Calculated properties

At the DFT (r2SCAN) level, 3C-SiC(110) with a TiNi2Ga overlayer shows an interface energy per unit area of 1.83 J/m^2.
According to DFT (r2SCAN), Ge(110) with a PtSn4 overlayer has an interface energy per unit area of 0.62 J/m^2.
At the DFT (r2SCAN) level, β-Ga2O3(010) with a TiN overlayer shows an interface energy per unit area of 1.19 J/m^2.
At the DFT (r2SCAN) level, GaN(10-10) with a TiAl3 overlayer shows an interface energy per unit area of 0.40 J/m^2.
According to DFT (r2SCAN), O-terminated diamond(111) with a MoNi3 overlayer has an interface energy per unit area of -2.37 J/m^2.
At the DFT (r2SCAN) level, Hf5Si3 on AlGaN2(000-1) shows an interface energy per unit area of -0.90 J/m^2.
At the DFT (r2SCAN) level, ZnO(000-1) with a Ga overlayer shows an interface energy per unit area of 0.53 J/m^2.
At the DFT (r2SCAN) level, Si(100) with a TiSi2 overlayer, with interfacial Pd shows an interface energy per unit area of 1.19 J/m^2.
At the DFT (r2SCAN) level, α-FeSi2 on Si(111), with segregated Ba shows an interface energy per unit area of 1.23 J/m^2.
According to DFT (r2SCAN), SiGe(100) with a ZrMo2 overlayer has an interface energy per unit area of -0.07 J/m^2.
According to DFT (r2SCAN), H-terminated diamond(110) with a TiAl3 overlayer has an interface energy per unit area of 0.84 J/m^2.
At the DFT (r2SCAN) level, GaN(10-10) with a NiSi overlayer shows an interface energy per unit area of 0.67 J/m^2.
At the DFT (r2SCAN) level, Si(110) with a Hf5Si3 overlayer, with interfacial Pt shows an interface energy per unit area of 0.35 J/m^2.
According to DFT (r2SCAN), CoSi2 on Si(110), with segregated Pt has an interface energy per unit area of 0.44 J/m^2.
According to DFT (r2SCAN), ScSi on InGaAs2(110) has an interface energy per unit area of 0.13 J/m^2.
At the DFT (r2SCAN) level, O-terminated diamond(111) with a Ni2In overlayer shows an interface energy per unit area of -2.05 J/m^2.